formula  space group  case  functional  remark  result
InGaB$_2$As$_4$  Cm, monoclinic  -  LDA  -  atomic volume 18.3 A^3/atom
Na$_5$AgAs$_2$S$_8$  Pm, monoclinic  -1.5% uniaxial strain along [010]  r²SCAN  doubtful  electron band mass 0.46 m0
B2Cl3I3  P-6  -  PBEsol+D3(BJ)  doubtful: it includes the strain energy of another functional's geometry  ΔE$_f$ -0.69 eV/atom
ScTaO$_4$  P1, triclinic  -  HSE06  -  atomic volume 11.7 A^3/atom